{"formula": "one Al atom on free-standing monolayer 1H-MoS2 with two S vacancies, one in each face and as close as they can be", "xc": "HSE06+rVV10 on r2SCAN+rVV10 geometries", "remark": "not checked against measurements; assumes that the spin changes freely", "barrier to pass through the sheet from where it lands [eV]": 2.36}
{"formula": "bare TiN (100) substrate", "case": "surface Ti atom (bonded to 5 N, and to N of the adsorbate; 0.1 Å below the adsorbate-free surface's top heavy atom) beside intact adsorbed N2, coverage 0.86 per nm²", "xc": "r2SCAN ΔSCF on r2SCAN+rVV10 geometries", "remark": "its lab check passed, but had no case like this; its calibration, in a metal, may not carry over", "core-level Ti 2p3/2 binding energy (from the Fermi level, calibrated to one measured line) [eV]": 454.67}
{"formula": "the second transition state in the aqueous oxidation of the Si-Si bond of Si(SiH3)3-SiH3 (a cluster model of silicon) by H2O2", "case": "3 further explicit waters, etchant at 1 mol/L, multistep oxidation; at this point: Si-O forms, Si-Si breaks, O-O breaks and H transfer", "xc": "ωB97M-V/SMD//B3LYP-D4", "Si-Si Wiberg bond order (bond to the leaving group)": 0.71, "intrinsic atomic orbital charge on the central Si [e]": -0.20, "intrinsic atomic orbital charge on the leaving Si [e]": 0.66, "Si-O Wiberg bond order (forming bond)": 0.15}
{"formula": "dissociation of adsorbed cyclo[CH2CHCHCHCHCH] into adsorbed C6H6 and H on the Ir(111) surface", "xc": "r2SCAN+rVV10//rev-vdW-DF2", "remark": "not checked against measurements", "reaction energy (each species adsorbed separately) [eV]": -0.54}
{"formula": "Lu2Ni12As7", "sg": "P-6, #174", "case": "r2SCAN structure", "xc": "r²SCAN", "ballistic conductance per area (across the (0001) plane) [×10¹⁵ S/m²]": 0.410, "ballistic conductance per area (across the (10-10) plane) [×10¹⁵ S/m²]": 0.179, "ballistic conductance per area (across the (11-20) plane) [×10¹⁵ S/m²]": 0.180, "ballistic conductance per area (across the (10-11) plane) [×10¹⁵ S/m²]": 0.384}
{"formula": "amorphous InGaZnO4 surface at a coverage of 6.9 OH per nm²", "case": "N atom (bonded to 2 C and Hf; accepting an H bond from O; one of 2 alike) of intact adsorbed Hf(NMe2)4, coverage 0.86 per nm²", "xc": "r2SCAN+rVV10", "remark": "one small patch, and a learned potential made the glass; the surface is metastable, as it has a lower form", "bond length N-C [Å]": 1.46, "bond length N-Hf [Å]": 2.09, "hydrogen-bond length from H to its acceptor (accepted from O) [Å]": 1.83, "height above the adsorbate-free surface's top heavy atom [Å]": 0.7}
{"formula": "bare α-Al2O3(0001)", "case": "ordered monolayer of the phosphonic acid C11H25O4P (R-PO(OH)2 → RPO3H* + H*, R = 11-hydroxyundecyl, H* on a surface anion), 2.56 molecules per nm², 1 per cell", "xc": "rev-vdW-DF2", "remark": "this kind of calculation missed its lab check; such changes were mostly too negative; protons moved, so the layer isn't quite the equation's product; includes a rearrangement of the surface", "change in work function on coating (the step in the vacuum level, with no band bending) [eV]": -0.78}
{"formula": "Ag solute at the Σ17 (530)[001] symmetrical tilt GB in bcc Mo", "case": "one solute atom per 0.87 nm²", "xc": "r²SCAN", "remark": "only its sign was checked against measurements", "Rice-Wang change in the work of separation per solute atom (negative if embrittling) (solute at its most stable site on either fracture surface) [eV]": -1.72, "change in the work of separation per area (solute at its most stable site on either fracture surface) [J/m²]": -0.32}
{"formula": "α-cristobalite SiO2(101) surface with 4.9 single silanol groups per nm²", "case": "band of the antisymmetric C-H stretch of CH3 bonded to N (the higher in wavenumber of 2 such; 2 modes per cell) at the reacting site after the step O-H* + SiMe2(NMe2)2 → O-SiMe2(NMe2)* + HNMe2, 1.6 nm² cell", "xc": "GGA-PBEsol", "remark": "such values missed their lab check in r2SCAN+rVV10; the product may have lower forms", "harmonic wavenumber (intensity-weighted mean) [cm-1]": 3034}
{"formula": "Si28B6P4O75 model of BPSG with three B and two P for every 14 Si", "case": "one H2O molecule, at one cell's lowest site, centred 1.93 Å from the nearest atom of the undisturbed glass, closest contact H to O 1.44 Å", "xc": "r2SCAN+rVV10", "remark": "not checked against measurements; the glass is a bond-switching model", "solution energy (from the free gas, negative if bound) [eV]": -0.73, "zero-point correction to the solution energy [eV]": 0.15}
{"formula": "beta-Si3N4", "sg": "P63/m, #176", "case": "C–P complex (C_Si–P_Si), charge 0, spin 1/2, about C1 symmetry, nucleus: Si with 4 N at 1.75 to 1.78 Å, 2.99 Å from the atom with the most spin", "xc": "HSE", "remark": "the isotropic part lacks core polarization", "principal ²⁹Si hyperfine value (smallest in size) [MHz]": -61.6, "principal ²⁹Si hyperfine value (middle in size) [MHz]": -62.0, "principal ²⁹Si hyperfine value (largest in size) [MHz]": -73.5}
{"formula": "fluorinated monoclinic ZrO2(-111), with 18.0 F per nm²", "case": "reaction Zr* + 4 F* + 4 HNMe2(g) → Zr vacancy + Zr(NMe2)4(g) + 4 HF(g) at a top Zr atom (originally bonded to already come out onto the surface, 6.4 Å from its site, and has 6 F), in a rebuilt form of the surface, 1.33 nm² cell", "xc": "ωB97M-V//r2SCAN+rVV10", "remark": "r2SCAN+rVV10 missed its lab check on which materials etch; the surface has many rebuilt forms, and lower ones may exist; the surface is metastable, as it has a lower form", "overall reaction energy per atom removed [eV]": 7.46}